When ordered Hf0.5Zr0.5S0.25Se1.75 [#156] is calculated with r2SCAN+D3(BJ), the lattice constant a is 3.755 Å and the lattice constant c is 24.60 Å.

When a neutral In-on-Al antisite (site 1 of 3) in InAl3N4 [P21] (32-atom cell, from the pure elements) is calculated with HSE06, the defect formation energy is 3.36 eV.

We ran PBEsol+DMFT on a neutral Co vacancy in Al3Ag4Co [#160] (32 atoms/cell) and found that its largest lasting moment of a d shell in the paramagnet is 0.301 μB and its largest instantaneous moment of a d shell is 1.341 μB.

We ran PBEsol on ordered Hf0.5Zr0.25Ti0.25N [#156] (remark: without LO-TO splitting) and found that its top optical phonon is 669 cm⁻¹.